## bare W(110) surface, tris(methylcyclopentadienyl)yttrium adsorbed, 1.13 nm² periodic slab model
r²SCAN+rVV10 results
remark: crowded by its periodic images; the adsorbed molecule has a nearly broken bond
shortest distance from the molecule's C to the surface's W: 2.15 Å
shortest distance from the molecule's Y to the surface's W: 3.15 Å
elongation of the molecule's most stretched Y-C bond on adsorption: 86 %
net Bader charge of the adsorbed molecule: -0.96 e